First-principles data

formula; space group; system; functional; remark; result
ordered In0.125Ga0.75Al0.125N; Pm; -; LAK; -; "theoretical maximum bandgap in the neighbourhood of the Fermi energy 2.283 eV; theoretical occupied-unoccupied gap 2.283 eV"
ZnPbS2; Cm; (010) surface plane, 3.8 Å thick; PBEsol; doubtful: the cells may differ in a second way, such as a distortion that only some of them made, so their differences needn't come from the stated change; ionization potential 5.55 eV
NaCl-type ScSe; -; (001) surface plane, 16.2 Å thick; PBEsol; -; vacuum work function 3.30 eV
ordered AgTiSi0.5Ge0.5; Pmn21; -; PBEsol; -; DOS near E_F (about ±0.4 eV) 0.729 states/eV per atom
BiSbSeTe2; Pm; -; PBE+D3(BJ); -; mean interlayer spacing ⟨d⟩ 9.868 Å
ordered Cd0.5Hg0.5Te; R3m; In-for-Hg substitution, 1-in-7 replacement; PBE+D3; doubtful; energy of substitution -0.32 eV
ordered Hf0.25Ti0.75S2; Cmmm; -; PBE; -; highest Γ-point phonon frequency of the simulation cell 390.3 cm⁻¹
rock-salt MgS; Fm-3m; (001) surface, 7.8 Å film; PW91; -; ionization potential 5.63 eV
ordered Hf0.5Ti0.5O2; P21/m; (010) surface plane, 5.5 Å thick; WC; doubtful: it includes the strain energy of another functional's geometry; surface energy per unit area 1.16 J/m^2
ordered Ta0.5Nb0.5C; P-6m2; (11-20) surface plane, 5.6 Å thick; PBEsol; doubtful: it includes the strain energy of another functional's geometry; surface energy per unit area 2.37 J/m^2
ordered Sn0.25Si0.75; R3; neutral Si-on-Sn antisite (site 3 of 3), simulation box of 24 atoms; HSE06@PBE; -; "theoretical maximum bandgap in the neighbourhood of the Fermi energy 0.828 eV; theoretical occupied-unoccupied gap 0.828 eV"
RhLaGe3; I4mm; (100) surface plane, 4.5 Å thick; PBE; -; DOS near E_F (about ±0.2 eV) 0.763 states/eV per atom
BN; P-6m2; isolated sheet, number of layers: 3; HSE06@PBE; -; ionization potential 6.61 eV
SnTiSe4; Imma; (110) surface plane, 10.4 Å thick; PBEsol; -; E_vac − E_CBM 5.26 eV
CdAu; R-3m; neutral Au-site vacancy, supercell size: 32 atoms, chemical potential limit: Au-rich; WC; doubtful: it includes the strain energy of another functional's geometry; formation energy 1.01 eV
ordered In0.5Ga0.5S; P3m1; -; PBE+D3(BJ); -; theoretical energy gap 0.95 eV